GGA-PBEsol run on ordered Cd0.25Hg0.75HBr in P1 (remark: doubtful: the cell and its end members may not have kept one structure) finished: enthalpy of mixing ΔH_mix from the P1 end members HgHBr and CdHBr = -15.58 meV/atom